We ran r2SCAN+rVV10 on interstitial B in ordered Ga$_{0.5}$Al$_{0.5}$Sb (space group P$\bar{4}$m2, tetragonal) (an ordered alloy) and found that its Bader charge of the B atom (defect charge -1) is -0.61 e.